First-principles data

Calculations on cubic Ag₇CuI₈ (F4̄3m) with r2SCAN+rVV10 yield a formation energy of -0.23 eV/atom.